RbNp(PO4)2 in #12
functional: r²SCAN+U
sizes of spin moments (with spin-orbit coupling, Np): 1.69 μB
net spin moment (with spin-orbit coupling): 1.87 μB per formula unit

Y6SbP2S3 in #12
functional: r²SCAN
volume: 23.2 Å³ per atom

Co2O(PO4) in C2/c
functional: r²SCAN+U
bulk modulus: 155 GPa

Mg3Rh4Ga in P4/mmm
functional: r²SCAN
nearest neighbours (Mg–Rh): 2.62 Å
nearest neighbours (Rh–Ga): 2.62 Å